Simulation summary

Calculations on MgP2 (Pna21) with r2SCAN yield a mass per unit volume of 2.07 g/cm³, a signed distance to the hull of all other phases (positive above) of 63 meV per atom and an E_coh per atom of 3.31 eV per atom.